First-principles data

According to r²SCAN, MoGeSi (P4/nmm) has a ΔE_f of -0.31 eV atom⁻¹.